formula  symmetry  case  method  strain-induced change in total energy [meV/atom]  uniaxial stress (tension positive) [GPa]
CoAl₆Ge₂ (cobalt aluminum germanide)  P6̄  -3% strain applied along the [112̄0] axis  MACE-MPA-0 (machine-learned potential)  -0.920  0.308
Nb-Pd compound NbPd₂  Immm  +3% strain applied along the [100] axis  CHGNet 0.3.0 (machine-learned potential)  2.050  0.884